DFT results

Q: What does PBE+D3(BJ) give for ordered AlTe<sub>0.5</sub>Se<sub>0.25</sub>S<sub>0.25</sub> in P3m1 (uniaxially strained by +2% along [1-100], zero transverse strain)?
A: The hole mass (harmonic mean over directions) is 0.383 m_e, the energy relative to the unstrained cell is 2.575 meV/atom and the uniaxial stress, positive in tension is 1.596 GPa.

Task: estimate the GGA-PBE result for In<sub>2</sub>AlP<sub>3</sub> in I-4m2.
Answer: hole mass (harmonic mean over directions) 0.202 m_e, shear modulus (Hill average) 35.72 GPa, Young's modulus (Hill average) 90.98 GPa, elastic constant C11 122.8 GPa and elastic constant C12 28.04 GPa

Q: What does r²SCAN give for GaAlS<sub>3</sub> in Cc (ε<sub>biax</sub> = -0.75% in the (001) plane)?
A: The hole mass (harmonic mean over directions) is 1.391 m_e, the energy relative to the unstrained cell is 0.713 meV/atom and the mean in-plane stress, positive in tension is -0.584 GPa.

Q: What does optB88-vdW give for TiGe<sub>2</sub>O<sub>6</sub> in C2 (+3% uniaxial deformation along [001]) (remark: doubtful)?
A: The hole mass (harmonic mean over directions) is 4.726 m_e.

Task: estimate the GGA-PBE result for ordered BaHf<sub>0.5</sub>Zr<sub>0.25</sub>Ti<sub>0.25</sub>O<sub>3</sub> in I4mm (-1.5% uniaxial deformation along [100]) (remark: doubtful).
Answer: hole mass (harmonic mean over directions) 1.256 m_e

Task: estimate the GGA-PBEsol result for ZrSi<sub>7</sub>C<sub>8</sub> in P3m1.
Answer: hole mass (harmonic mean over directions) 0.890 m_e

Q: What does GGA-PBEsol give for HfZr<sub>2</sub>SnO<sub>8</sub> in Amm2 (+6.75% [001]/[100] shear strain) (remark: doubtful)?
A: The hole mass (harmonic mean over directions) is 2.442 m_e.

Q: What does GGA-PBEsol give for Mg3Hf2O7 in Cmc21 (remark: doubtful)?
A: The hole mass (harmonic mean over directions) is 2.460 m_e.

Task: estimate the GGA-PBE result for TiSiO<sub>4</sub> in Cmmm (ε<sub>biax</sub> = +1.5% in the (010) plane).
Answer: hole mass (harmonic mean over directions) 1.879 m_e, energy relative to the unstrained cell 9.156 meV/atom and mean in-plane stress, positive in tension 10.12 GPa

Task: estimate the GGA-PBEsol result for LaLuAl2O6 in P4/mmm (at 1.5 GPa) (remark: doubtful).
Answer: hole mass (harmonic mean over directions) 1.351 m_e

Q: What does PW91 give for Ba<sub>2</sub>NF in P-3m1 (ε<sub>biax</sub> = +3% in the (0001) plane)?
A: The hole mass (harmonic mean over directions) is 2.835 m_e.

Q: What does GGA-PBE give for YScAl2O6 in P21/c (remark: doubtful)?
A: The hole mass (harmonic mean over directions) is 1.536 m_e.

Task: estimate the GGA-PBEsol result for CuPt-ordered In<sub>0.5</sub>Ga<sub>0.5</sub>P in R3m (+1% uniaxial deformation along [0001]).
Answer: hole mass (harmonic mean over directions) 0.154 m_e, energy relative to the unstrained cell 0.865 meV/atom and uniaxial stress, positive in tension 1.311 GPa

Q: What does TPSS give for Rb<sub>2</sub>PtC<sub>2</sub> in P-3m1 (constrained to the K<sub>2</sub>PtC<sub>2</sub> lattice) (remark: doubtful)?
A: The hole mass (harmonic mean over directions) is 0.365 m_e.

Q: What does GGA-PBE give for KScSn<sub>2</sub>O<sub>6</sub> in Amm2 (external pressure of 10 GPa)?
A: The hole mass (harmonic mean over directions) is 1.597 m_e.

Q: What does GGA-PBEsol give for Al3PAs2 in Imm2 (-1.5% uniaxial strain along [010], other dimensions held)?
A: The hole mass (harmonic mean over directions) is 0.279 m_e, the energy relative to the unstrained cell is 2.349 meV/atom and the uniaxial stress, positive in tension is -2.199 GPa.

Task: estimate the GGA-PBE result for HfTiO4 in Pmn21 (at 6 GPa).
Answer: hole mass (harmonic mean over directions) 2.031 m_e

Task: estimate the r²SCAN result for Sc3Al2GaN6 in Pmm2.
Answer: hole mass (harmonic mean over directions) 0.453 m_e

Q: What does rev-vdW-DF2 give for alpha-SnSe in Pnma?
A: The hole mass (harmonic mean over directions) is 0.454 m_e.
As measured, SnSe (Pnma) has a hole mass of 0.15 m_e (orthorhombic, distorted NaCl).

Q: What does rVV10 give for Sr<sub>2</sub>PbSnO<sub>6</sub> in Fm-3m (constrained to the Sr<sub>2</sub>TiSnO<sub>6</sub> lattice) (remark: doubtful)?
A: The hole mass (harmonic mean over directions) is 0.527 m_e.

Q: What does r²SCAN give for Rb<sub>2</sub>PbGeO<sub>4</sub> in C2 (constrained to the Cs<sub>2</sub>PbGeO<sub>4</sub> lattice) (remark: doubtful)?
A: The hole mass (harmonic mean over directions) is 5.804 m_e.

Q: What does WC give for LaAgSeTe in P21/c?
A: The hole mass (harmonic mean over directions) is 0.263 m_e.

Q: What does r²SCAN+D4 give for KMgSb in P4/nmm (-4.5% biaxial strain in the (110) plane, other dimensions held) (remark: doubtful)?
A: The hole mass (harmonic mean over directions) is 0.549 m_e.

Task: estimate the r²SCAN+D3(BJ) result for H<sub>12</sub>CuPbN<sub>2</sub>O<sub>6</sub> in P-1 (remark: doubtful).
Answer: hole mass (harmonic mean over directions) 3.290 m_e